First-principles data

## (101) tetragonal Ti₄FeNi surface [P4/mmm], 11.3 Å thick film
OFR2 results
remark: doubtful: it includes the strain energy of another functional's geometry
surface energy: 2.4 J/m2

## Ta3Nb4C2N5 [P3m1], Si substituting for C (site 1 of 2), 25% Si
r2SCAN+SOC results
density of states within about 0.4 eV of the Fermi level: 0.359 states/eV per atom

## Ba2GeO4 [I4/mmm], (001) surface, 12.9 Å film
HSEsol results
ionization energy: 3.9 eV

## W4Rh5Zn [P4/mmm], (101) surface, 10.9 Å film
r2SCAN+SOC results
remark: doubtful: it includes the strain energy of another functional's geometry
surface energy: 3.0 J/m2

## (10-10) hexagonal Sr₃PdSn₃Bi₂ surface [P-62m], 7.1 Å thick film
r2SCAN+SOC results
density of states within about 0.2 eV of the Fermi level: 0.253 states/eV per atom

## rhombohedral MnFe₂Ni₂ [R-3m]
HISS results
density of states within about 0.2 eV of the Fermi level: 0.228 states/eV per atom
spin polarisation near the Fermi level: 0.07 %
largest spin moment on one atom: 4.133 μB

## tetragonal Cu₉SbAs₂S₁₂ [I-42m], P_As center, 1/4 substitution
r2SCAN meta-GGA results
lattice constant a: 5.285 Å
lattice constant c: 31.60 Å
mean distance from the doped site to its 4 nearest neighbours: 2.109 Å
change in volume per atom: -0.843 %

## orthorhombic AgCuS (copper silver sulfide) [Pnma], (100)-oriented surface, 11.9 Å thick film
r2SCAN meta-GGA results
ionization energy: 3.4 eV

## LuBiO2 [R-3m], (11-20) surface, 5.1 Å film
HSE06 hybrid DFT results
ionization energy: 3.2 eV

## (11-20) NiAs-type IrSb surface, 12.0 Å thick film
optPBE-vdW results
theoretical band gap: 0.0 eV

## (110) orthorhombic Sc₂Cu₂Sn surface [Cmmm], 11.9 Å thick film
rMS-RPBEl results
remark: doubtful: it includes the strain energy of another functional's geometry
surface energy: 1.5 J/m2

## tetragonal Mn₂FeAl₃ [P4/mmm], Pb_Al center (13-fold site), 1/12 substitution
HSE06 hybrid DFT results
density of states within about 0.4 eV of the Fermi level: 0.332 states/eV per atom
spin polarisation near the Fermi level: -43.72 %
net spin moment of the cell: 31.51 μB
largest spin moment on one atom: 3.803 μB